Computed values

formula	system	method	remark	lower limit of log10 of the uptake rate on oxidized Co over that on SiOCH at 150 °C	upper limit of log10 of the uptake rate on oxidised Co over that on SiOCH at 150 °C
wurtzite CoO(0001) with 5.7 bridging OH per nm² (a model of cobalt's native oxide) versus methylated amorphous SiO2 (a model of SiOCH), with 2.8 Si-CH3 and 1.4 OH per nm²	initial uptake of bis(ethylcyclopentadienyl)ruthenium after the inhibitor aniline (100 Pa; a layer with a one-molecule gap in each cell wherever it stays), precursor partial pressure 10 Pa	transition-state theory on r2SCAN+rVV10 (no better than guessing on published processes)	this method missed its lab check on sticking probabilities; first steps on ideal surfaces, not a film's selectivity; one patch of a glass that a learned potential made; the limits are for a further step that takes 1 s or no time; the slab may have a lower form; this approach missed its lab check on selectivity; uptake on SiOCH is rough; uptake on oxidised Co is rough	-5.7	-1.8